When alpha-Ta2C (P-3m1) is calculated with WC, the near-Fermi-level density of states (DOS, window half-width ≈ 0.4 eV) is 0.290 states/eV per atom.